| compound | space group | system | method | remark | result | observed |
|---|---|---|---|---|---|---|
| Ni11CuIn2AlTe2 | I4mm | - | r²SCAN, for its lowest face | - | surface energy γ 0.19 J/m^2; WF 4.27 eV | - |
| La2Se3 (lanthanum selenide) | Pnma | - | r²SCAN+rVV10 | - | atomic volume 28.0 Å³ per atom | - |
| intermetallic Cu3Ga | Fm-3m | - | DFT (r2SCAN) | - | ρ_calc 8.91 g/cm3; energy above the lowest-energy combination of other phases 20 meV atom⁻¹; atomisation energy per atom 3.71 eV per atom; electronic DOS g(EF) 0.26 per eV per atom | - |
| MgSe (magnesium selenide) | P63/mmc | - | DFT (r2SCAN) | - | ρ_calc 3.50 g/cm3; energy above the lowest-energy combination of other phases 49 meV atom⁻¹; atomisation energy per atom 3.55 eV per atom | MgSe (cubic): density = 4.2 g/cm³; MgSe (phase not stated): cohesive energy = 662 kJ/mol (heats of formation) |
| Ba2ZnO2Te | P4/mmm | - | HSEsol | - | formation energy from the elements -2.07 eV per atom | - |
| La3Mg3HfTaO12 | P1 | - | DFT (r2SCAN) | - | net spin moment 0.00 Bohr magnetons per atom | - |
| intermetallic ZrW4Zn | P4/nmm | - | DFT (r2SCAN) | - | ρ_calc 14.65 g/cm3; energy above the lowest-energy combination of other phases 114 meV atom⁻¹; atomisation energy per atom 6.52 eV per atom; electronic DOS g(EF) 0.57 per eV per atom | - |
| ThMo2O8 (thorium molybdenum oxide) | I4/m | - | hybrid DFT (HSE06) | - | computed Eg^dir 5.13 eV; computed electronic band gap Eg with SOC included 5.00 eV | - |
| Sb2Se3 | C2/m | - | HSE06+D3 | - | formation energy from the elements -0.26 eV per atom | Sb2Se3 (Pnma): formation enthalpy = -128.7 kJ/mol, or -0.2668 eV/atom (298.15 K, weighted average of two determinations, calorimetry) |
| Cu4ScIn3Si4S16 | P-4 | - | hybrid DFT (HSE06) | - | computed bandgap energy 2.81 eV | - |
| rhombohedral LaAlO3 | - | - | DFT (r2SCAN) | - | modulus of elasticity in shear 110 GPa; elastic modulus 280 GPa | - |
| Cd5Se4S | P3m1 | - | HSE06+D3 | - | net spin moment 0.00 Bohr magnetons per atom | - |
| Hf2AlC (hafnium aluminum carbide) | Cmcm | - | DFT (r2SCAN) | - | formation energy from the elements -0.76 eV per atom | - |
| Nb10ZnAl4 | P42/mnm | - | r²SCAN, harmonic | - | lowest zone-center optical phonon frequency from r2SCAN (imaginary modes shown as negative) 99 cm-1; highest Γ-point phonon frequency without LO-TO splitting (r2SCAN) 363 cm-1; lowest r2SCAN vibrational frequency among modes that double the unit cell (negative for an imaginary mode) 56 cm-1; r²SCAN minimum phonon frequency (negative if imaginary, otherwise set to 0) 0 cm-1; r²SCAN maximum phonon frequency ω_max 363 cm-1; mean phonon wavenumber at the r²SCAN level 202 cm-1 | - |
| Sr8Ti7O20(O2)2 | P-1 | - | r²SCAN+U | - | ρ_calc 4.95 g/cm3; energy above the lowest-energy combination of other phases 18 meV atom⁻¹ | - |
| intermetallic Sc2Ni2In | I41/amd | - | DFT (r2SCAN) | - | modulus of elasticity in shear 40 GPa; elastic modulus 105 GPa | - |
| CsAg2PaTe2S2 | C2/m | - | r²SCANh | - | computed Eg^dir 1.07 eV; computed electronic band gap Eg with SOC included 0.67 eV; ρ_calc 5.95 g/cm3; energy above the lowest-energy combination of other phases 14 meV atom⁻¹ | - |
| Th2HfO6 | Immm | - | r²SCAN+rVV10 | - | net spin moment 0.00 Bohr magnetons per atom | - |
| intermetallic VNi | Pmm2 | - | DFT (r2SCAN) | - | atomic volume 11.9 Å³ per atom | - |
| Ba3(O2)7 | C2/m | face: (2 2 -1) | r²SCAN+rVV10 | with most of the surface rearranged | proportion of the equilibrium particle surface occupied by the dominant facet type 57 %; Wulff shape elongation 1.03; particle sphericity from the Wulff construction 0.76 | - |
| PdVTe2 | Pmna | - | r²SCAN+rVV10 | - | ρ_calc 7.26 g/cm3; energy above the lowest-energy combination of other phases 143 meV atom⁻¹; atomisation energy per atom 3.96 eV per atom; electronic DOS g(EF) 0.36 per eV per atom | - |
| KInSb (potassium indium antimonide) | P-3m1 | - | r²SCAN+rVV10 | - | formation energy from the elements -0.33 eV per atom | - |
| Na2Y2BiTe2 (sodium yttrium bismuth telluride) | P-3m1 | (0001) face | r²SCAN+rVV10 | - | surface energy γ 0.18 J/m^2 | - |
| Si2(CN2)N2 | Aea2 | - | hybrid DFT (HSE06) | - | computed Eg^dir 5.82 eV | - |
| Cs2NdScS4 (cesium neodymium scandium sulfide) | P2/c | - | hybrid DFT (HSE06) | 4f levels left out | computed bandgap energy 2.78 eV | - |
| Sn5O6 (tin oxide) | P21/c | - | r²SCAN+rVV10 | - | compression modulus 34 GPa | - |
| Mg4Ga2N | I41/amd | - | DFT (r2SCAN) | - | atomic volume 16.1 Å³ per atom | - |
| GeSi3 | P-3m1 | - | the study of doping limits (r²SCAN+rVV10, against HSE06's band edges) | - | p-type doping limit above the VBM -1.82 eV; n-type doping limit below the conduction band minimum -0.61 eV | - |
| Tb6InSi2 (terbium indium silicide) | Immm | - | DFT (r2SCAN) | - | atomic volume 26.6 Å³ per atom | - |
| K2HgTiTe4 | I-42m | - | r²SCAN+rVV10 | - | atomic volume 32.7 Å³ per atom | - |
| HfSe (hafnium selenide) | P-6m2 | (10-11) face | DFT (r2SCAN) | - | surface energy γ 1.45 J/m^2 | - |
| CuHgTeBr | Pmma | (011) surface | r²SCAN+rVV10 | - | surface energy γ 0.30 J/m^2 | - |